Computed values

We ran LDA on Sc4Ag2ZnCd in C2/m (remark: doubtful: it includes the strain energy of another functional's geometry) and found that its energy of mixing from Sc2AgZn and Sc2AgCd in the Pmma structure is 6.438 meV/atom.